At the r2SCAN level, Sn4Ba9O17 in I-4 shows a total magnetic moment per atom of 0.00 μB per atom.